Calculations on gaseous PbI4⁺ (doublet, cation of: lead tetraiodide) with ωB97X-D3(BJ) yield a shortest distance from the central lead atom to a ligand iodine atom of 2.630 Å, a longest Pb(center)–I(ligand) distance of 2.756 Å, a narrowest I–Pb–I angle of 71 degrees and a maximum I–Pb–I valence angle of 124 degrees. Calculations on the isolated neutral Br–Ru diatomic system (lowest unrestricted SCF solution located) with scalar-relativistic PBE0 (remark: unlike r2SCAN's) yield a 2M_S at R = 1 Å of 1. Calculations on the gas-phase reaction La(tBu)3 → LaH(tBu)2 + Me2C=CH2 with ωB97M-V//PBE0-D3(BJ) (remark: not checked against measurements) yield a ΔrH(298 K) of 95.5 kJ/mol, a free energy change ΔG for the reaction at 298 K, 1 bar of 39 kJ/mol, a free energy change ΔG for the reaction at 500 K, 1 bar of -2 kJ/mol and a free energy change ΔG for the reaction at 700 K, 1 bar of -43 kJ/mol. With HSE06 (partly with r²SCAN force constants) + T-matrix and Boltzmann transport, we obtain for an As atom occupying a Si lattice site in 4H-silicon carbide (4H polytype, quasicubic silicon site, +1 charge state, defect density 1 × 10²⁰ cm⁻³, without phonon-electron scattering, orientational average) (remark: the same calculation in r2SCAN missed its lab check on dopants that give free carriers; the defect's scattering is probably a little low) a κL reduction at 300 K of 48 % and a defect-induced thermal resistivity at 300 K of 2.0 m K/kW. With r²SCAN+rVV10, we obtain for the reaction BH3(g) → BH2* + H* (dissociative adsorption) at the two atoms of one dimer (bare Ge and bare Ge) on clean germanium (001) 2×1 surface under an equibiaxial in-plane strain of +1.5% (2.64 nm² supercell) (remark: not checked against measurements; other bonds change too) a reaction energy ΔE, separated reactants → product of -1.54 eV. With r²SCAN+rVV10, we obtain for antipolar o-ZrO2 (Pbca) with 3.12% Mg cation substitution compensated by 1.56% vacancies on the O sublattice (in-plane lattice fixed to the polar phase's (111) plane at -3% biaxial strain, most stable orientation of this phase, one Zr31MgO63 special quasirandom structure) (remark: not checked against measurements) a calculated band gap (counting any defect levels) of 4.2 eV. With HSE06 ΔSCF on r²SCAN+rVV10 geometries, we obtain for an O atom (in H3OSi; bonded to H and Si; accepting an H bond from O, donating an H bond to O) of the adsorbed product of the step O-SiH2I* + H2O → O-SiH2(OH)* + HI (earlier: SiH2I2 binds at O-H and loses I as HI) on a-SiO2 (4.1 OH/nm²) (surface concentration Γ = 0.69 nm⁻²) (remark: its lab check passed, but had no case like this; one small patch, and a learned potential made the glass; the surface is metastable, as it has a lower form; the product may have lower forms) an O 1s core-level binding energy (CLBE, from the surface's pre-adsorption vacuum level, aligned to one measured peak) of 538.34 eV and an O 1s core-level shift with respect to the substrate line of 0.17 eV. Calculations on fluorine incorporated in place of oxygen in an amorphous oxide of In, Ga and Zn in the atomic ratio 5:1:6 (O site, d(O–Zn) = 2.02, 2.03 Å and d(O–In) = 2.17, 2.19 Å in the defect-free cell, EF = E_CBM, chemical potentials from ½F2 and ½O2) with r2SCAN meta-GGA (remark: a learned potential made the glass; not checked against measurements; one site in one model) yield an E_f (q = +1) of -1.52 eV. With HISS, we obtain for H_O in a-GaZnO (Ga:Zn = 1:1) (remark: a learned potential made the glass; not checked against measurements) an inter-site standard deviation of the lowest single-step barrier, metal-bound H to hydroxyl, charge +1 of 0.30 eV and a standard deviation among sites of the lowest barrier to a single H jump between cations, q = +1 of 0.91 eV. With r²SCAN ΔSCF on r²SCAN+rVV10 geometries, we obtain for a C atom (bonded to 3 F and C; one of 2 alike) of intact adsorbed hexafluoroacetylacetone (enol) on TiN(111) covered by 2/3 ML O + 1/3 ML OH, both on the N sites that continue the bulk lattice (surface concentration Γ = 1.08 nm⁻²) (remark: its lab check passed, but had no case like this; an idealized termination; a bond of the surface opens) a C 1s core-level binding energy relative to EF (calibrated against one experimental peak) of 291.94 eV. Calculations on the reaction Hf* + 4 F* + HCl(g) → Hf vacancy + HfF3Cl(g) + HF(g) at a top Hf atom (originally bonded to 6 F) on amorphous HfOF2 (1.39 nm² cell) with r²SCAN+rVV10 (remark: this method missed its lab check on which materials etch; one site of one small amorphous model) yield an energy of the overall reaction per atom removed of 3.13 eV. With HSE06 on r²SCAN geometries, we obtain for a Ga atom (bonded to 4 O; 3.49 Å from the defect) at an O vacancy (charge +2; the missing O was bonded to 2 In and 2 Zn; nearest metals In at 2.4 Å, Zn at 2.4 Å, In at 2.4 Å, Zn at 2.5 Å and Zn at 3.2 Å) in a-InGaZnO4 obtained at a quenching rate of 270 K ps⁻¹ (remark: such values missed their lab check; a learned potential made the glass) a nuclear quadrupole coupling constant C_Q of ⁷¹Ga of 22.5 MHz. Calculations on the electron-attachment-induced fragmentation of vapor-phase C2F5 into C2F4⁻ and neutral F (parent molecule: pentafluoroethyl radical) with PBE0-D3(BJ)//ωB97X-D3(BJ) (remark: not checked against measurements) yield a thermochemical onset at 0 K of 3.20 eV. Calculations on a surface O atom (bonded to 3 Hf; 4.7 Å below the adsorbate-free surface's top heavy atom; one of 3 alike) beside intact adsorbed SiMe3Cl on fluorinated monoclinic HfO2(-111), with 18.3 F per nm² (coverage 0.76 per nm²) with r²SCAN ΔSCF on r²SCAN+rVV10 geometries (remark: its lab check passed, but had no case like this; the surface is metastable, as it has a lower form; a bond of the surface opens) yield an O 1s core-level binding energy (CLBE, from the surface's pre-adsorption vacuum level, aligned to one measured peak) of 537.36 eV, an O 1s core-level shift with respect to the substrate line of -0.48 eV, an initial-state O 1s chemical shift referenced to the substrate signal of -0.38 eV and a final-state (screening) contribution to the O 1s binding energy shift from the substrate line of -0.10 eV. With r²SCAN-D4//PBE0-D3(BJ), we obtain for the gas-phase reaction Si(CH3)3(N(CH3)2) → Si(CH3)(N(CH3)2) + C2H6 (remark: not checked against measurements) a heat of reaction, ΔH, at 298 K of 212.2 kJ/mol. With PBEsol (partly with r²SCAN force constants) + 3- and 4-phonon and isotope scattering, we obtain for zinc selenide (remark: not checked against measurements) an average scattering rate τ⁻¹ of 0.5 THz phonons at 300 K of 4.1 ns⁻¹, an average scattering rate τ⁻¹ of 1 THz phonons at 300 K of 7.9 ns⁻¹, an average scattering rate τ⁻¹ of 1.5 THz phonons at 300 K of 43 ns⁻¹, an average scattering rate τ⁻¹ of 2 THz phonons at 300 K of 100 ns⁻¹ and an average scattering rate τ⁻¹ of 3 THz phonons at 300 K of 110 ns⁻¹. With r2SCAN meta-GGA, we obtain for an O atom (bonded to 1 In and 2 Ga; 3.97 Å from the defect) at an O vacancy (charge +2; the missing O was bonded to 2 In and 2 Zn; nearest metals In at 2.0 Å, In at 2.2 Å, Zn at 2.7 Å, Zn at 3.2 Å and Zn at 3.7 Å) in non-crystalline In–Ga–Zn oxide with [In]:[Ga]:[Zn] = 1:3:2 (remark: not checked against measurements; a learned potential made the glass; without the cell's charged background, about 0.2 eV higher per unit of positive charge; with the core hole its sign may differ) an initial-state chemical shift of the O 1s binding energy from its mean in the defect-free film of 0.34 eV and an initial-state ΔBE(O 1s) vs. the same atom without the defect of 0.14 eV. With HISS, we obtain for nitrogen incorporated in place of oxygen in an amorphous oxide of In, Ga and Zn in the atomic ratio 1:4:1 (at the oxygen site bound to gallium at 1.81 and 1.87 Å and to zinc at 1.94 Å before defect formation) (remark: a learned potential made the glass; not checked against measurements, and a related check on crystals missed; one site in one model) a (+/-) charge transition level below the CBM of 1.56 eV and a (+/-) charge transition level above the VBM of 2.43 eV. Calculations on the isolated neutral Ba–Au diatomic system (lowest-energy state found, with respect to the isolated atoms) with scalar-relativistic Hartree-Fock (remark: not checked against measurements) yield a pair interaction energy at an interatomic distance of 0.9 Å of 576.8 eV, a pair interaction energy at an interatomic distance of 1 Å of 363.0 eV, a pair interaction energy at an interatomic distance of 1.1 Å of 230.2 eV, a pair interaction energy at an interatomic distance of 1.2 Å of 147.7 eV, a pair interaction energy at an interatomic distance of 1.3 Å of 96.06 eV and a pair interaction energy at an interatomic distance of 1.4 Å of 63.18 eV. Calculations on the gas-phase dissociative ionization e⁻ + AlCl3(SMe2) → AlCl2(SMe2)⁺ + Cl + 2 e⁻ with CCSD(T)//ωB97X-D3(BJ) (remark: not checked against measurements) yield a thermochemical onset at 0 K of 11.25 eV. With HSE06 on r²SCAN geometries, we obtain for an O atom (of a hydroxyl; neighbours In at 2.13 Å (which has 6 O), In at 2.18 Å (6 O), In at 2.51 Å (5 O); H at 1.004 Å; 1.0 Å from the defect) at interstitial H (charge -1; as a hydroxyl; nearest metals In at 2.8 Å, In at 2.8 Å, In at 2.9 Å, In at 3.0 Å and In at 3.1 Å) in non-crystalline In–Ga–Zn oxide with [In]:[Ga]:[Zn] = 2:1:1 (remark: such values missed their lab check; a learned potential made the glass; it may ionize in a larger cell; metals trap two of the electrons, and in HSE06 such forms are almost never as stable as charge +1; includes a lasting rearrangement of the glass) an oxygen-17 quadrupolar coupling C_Q of -4.30 MHz and a ηQ of 0.63. Calculations on Zn on Si's site next to interstitial H in diamond cubic Si (Fd-3m) (charge 0, spin 1/2, about C1 symmetry, nucleus: Zn with 1 H at 1.75 Å and 3 Si at 2.33 to 2.39 Å, part of the defect, 2.39 Å from the atom with the most spin) with DD-PBE0 on HSE06 geometries (remark: probably depends on the cell's size; the isotropic part lacks core polarization) yield a ⁶⁷Zn isotropic hyperfine interaction A_iso of -15.8 MHz and a ⁶⁷Zn dipolar hyperfine coupling T (A∥ = a_iso + 2T) of 8.97 MHz. Calculations on the gas-phase reaction HfBr → Hf + Br with ωB97M-V//PBE0-D3(BJ) (remark: not checked against measurements; spin-orbit coupling is treated only roughly) yield a bond dissociation enthalpy (BDE) at 298 K of 386.8 kJ/mol, a free energy change ΔG for the reaction at 298 K, 1 bar of 359 kJ/mol, a free energy change ΔG for the reaction at 500 K, 1 bar of 340 kJ/mol and a free energy change ΔG for the reaction at 700 K, 1 bar of 320 kJ/mol. Calculations on the gas-phase reaction SeH(OiPr) → SeH2 + Me2CO with ωB97M-V//PBE0-D3(BJ) (remark: not checked against measurements) yield a ΔrH(298 K) of -55.7 kJ/mol, a free energy change ΔG for the reaction at 298 K, 1 bar of -104 kJ/mol, a free energy change ΔG for the reaction at 500 K, 1 bar of -136 kJ/mol and a free energy change ΔG for the reaction at 700 K, 1 bar of -167 kJ/mol.